DFT results

Within r2SCAN, an ordered alloy with O substituting for 1 of 16 Si atoms in Si (Fd-3m) (neutral Imm2 Si15O cell, (111)[11-2] shear, other stress components relaxed) (remark: the cell distorts with no load, and only one orientation of that was followed) is found to have a distance between the Si-Si neighbours that the load stretches most (at 17.5% shear strain) of 2.349 Å, a distance between the Si-Si neighbours that the load stretches most (at 21% shear strain) of 2.360 Å, a distance between the Si-Si neighbours that the load stretches most (at 24.5% shear strain) of 2.371 Å, a distance between the Si-Si neighbours that the load stretches most (at 28% shear strain) of 2.381 Å, a distance between the Si-Si neighbours that the load stretches most (at 31.5% shear strain) of 2.392 Å and a distance between the Si-Si neighbours that the load stretches most (at 35% shear strain) of 2.403 Å.

Within r2SCAN, TiSi2 (Fddd) (C54 structure, axes b < a < c, in tension along [101], other stresses relaxed) is found to have a distance between the Si-Si neighbours that the load stretches most (at 0% tensile strain) of 2.519 Å, a distance between the Si-Si neighbours that the load stretches most (at 1% tensile strain) of 2.529 Å, a distance between the Si-Si neighbours that the load stretches most (at 2.5% tensile strain) of 2.545 Å, a distance between the Si-Si neighbours that the load stretches most (at 5% tensile strain) of 2.576 Å, a distance between the Si-Si neighbours that the load stretches most (at 7.5% tensile strain) of 2.612 Å and a distance between the Si-Si neighbours that the load stretches most (at 10% tensile strain) of 2.651 Å.

Within r2SCAN, MoSi2 (I4/mmm) (C11b structure, in compression along [100], other stresses relaxed) is found to have a distance between the Si-Si neighbours that the load stretches most (at 10% compressive strain) of 2.634 Å.

Within r2SCAN, cubic cobalt silicide (CoSi2) (Fm-3m) (fluorite structure, uniaxial tension along [100], all other stress components relaxed) (remark: run without spin, though a magnetic state lies lower at the highest stress; past the first instability in r2SCAN) is found to have a distance between the Si-Si neighbours that the load stretches most (at 45% tensile strain) of 3.852 Å, a distance between the Si-Si neighbours that the load stretches most (at 47.5% tensile strain) of 3.918 Å, a distance between the Si-Si neighbours that the load stretches most (at 50% tensile strain) of 3.985 Å, a distance between the Si-Si neighbours that the load stretches most (at 52.5% tensile strain) of 4.051 Å, a distance between the Si-Si neighbours that the load stretches most (at 55% tensile strain) of 4.117 Å and a distance between the Si-Si neighbours that the load stretches most (at 57.5% tensile strain) of 4.184 Å.